Compound	Symmetry	System	Theory	Remark	Atomic volume [Å³ per atom]
Cl6 Nb1 V1	I4/mmm	-	r²SCAN	not the ground state	29
CsRbGeCl4	I4mm	+1% uniaxial strain along [110]	PET-MAD-S 1.6 (machine-learned potential)	-	33